1. Os2AgB3 (P-3m1, trigonal): r2SCAN+rVV10 formation enthalpy -0.1 eV/atom
2. BaCdTe2 (Pnma, orthorhombic): r2SCAN+rVV10 formation enthalpy -1.3 eV/atom